Computed values

| crystal | space group | system | functional | unit-cell parameter a [angstrom] | c-axis length [angstrom] | ⟨d⟩ from the doped site to its 6 NNs [angstrom] | per-atom volume change ΔV/V0 [%] |
|---|---|---|---|---|---|---|---|
| CsNbCl6 (cesium hexachloroniobate(V)) | R-3m | Hf incorporated on the Nb sublattice (Hf_Nb), on 1 of 4 sublattice sites | r2SCAN | 6.925 | 18.88 | 2.446 | 0.111 |